Computed values

We ran r2SCAN+rVV10 on SiC (111)B [F4̄3m] deposited on hexagonal GaN (0001)A, fit 2 and found that its separation work is 6.59 J/m², its smallest cross-interface atomic separation is 1.94 Å and its dipole potential step across the interface is 0.194 eV. When LaSrN₄ (P4/mmm, No. 123) (partner: Cu(111)) is calculated with r2SCAN+rVV10, the work of adhesion to Cu(111) (r2SCAN+rVV10) is 1.27 J/m², the r2SCAN+rVV10 wetting ratio with Cu(111) is 0.34 and the Cu(111) interface energy σ_int from r2SCAN+rVV10 is 1.26 J/m². When 1L-WSTe/1L-GeBi₂Te₄ is calculated with HSE06 with r2SCAN's spin-orbit shift (remark: unreliable, as it has next to no gap), the calculated bandgap of WSTe is 1.65 eV. When A15 W (100) deposited on tetragonal Ca₂ZnN₂ (001) is calculated with r2SCAN+rVV10, the smallest cross-interface atomic separation is 1.92 Å and the dipole potential step across the interface is 3.70 eV. When body-centered cubic Na (100) on tetragonal FeF₂ (110) is calculated with r2SCAN+rVV10 with HSE06 band edges (remark: this method failed a lab check: a barrier's change between two metals on one substrate), the Schottky barrier Φ_n is 1.43 eV and the Schottky barrier Φ_p is 2.28 eV. We ran r2SCAN+rVV10 with HSE06 band edges on 1L-SbI₃/1L-MoSi₂N₄ (remark: this method failed a lab check: barrier for holes) and found that its ΔE_v (MoSi₂N₄ relative to SbI₃) is 0.473 eV. We ran r2SCAN+rVV10 with HSE06 band edges on an orthorhombic Sr₂Ta₂O₇ (010)/hexagonal InN (112̄0) stack and found that its ΔE_v (Sr₂Ta₂O₇ relative to InN) is -2.34 eV and its ΔE_c (Sr₂Ta₂O₇ relative to InN) is 1.34 eV. When 1L-MgI₂/1L-GeSe is calculated with r2SCAN+rVV10 with HSE06 band edges, the ΔE_c (MgI₂ relative to GeSe) is 0.621 eV. When P6/mmm YSi2(11-20) on I41/a HfGeO4(112) is calculated with r2SCAN+rVV10 with HSE06 band edges (remark: this method failed a lab check: a barrier's change between two metals on one substrate), the Schottky barrier Φ_n is 2.17 eV and the Schottky barrier Φ_p is 4.07 eV. When cubic BaO (100) deposited on orthorhombic Sr₂Ge (001) is calculated with r2SCAN+rVV10, the separation work is 0.621 J/m², the smallest cross-interface atomic separation is 2.50 Å and the dipole potential step across the interface is -1.48 eV. We ran r2SCAN+rVV10 on the Ta-ended tungsten carbide-structured TaN (0001)/Ni (001) interface and found that its ideal work of separation (W_sep) is 6.25 J/m², its adhesion work (no more than twice the surface energy of the metal) is 5.83 J/m², its Young contact angle θ_Y is 0 ° and its equilibrium interfacial distance d_0 is 2.06 Å. We ran r2SCAN+rVV10 on cubic TiN (100) deposited on sodalite-type Ca₄Al₆O₁₃ (100) and found that its smallest cross-interface atomic separation is 1.91 Å and its dipole potential step across the interface is 1.08 eV.